rhombohedral Mg6ZnO7 (magnesium zinc oxide) (R-3m) / PBEsol / formation energy per atom: -2.62 eV per atom
B2 MgSc / SevenNet-0 (machine-learned potential) / average volume per atom: 23.3 Å3/atom
B6N5As (Cm) / PBEsol / average volume per atom: 7.0 Å3/atom
NbSe2F (Amm2), at 4 GPa / PBEsol / average volume per atom: 24.5 Å3/atom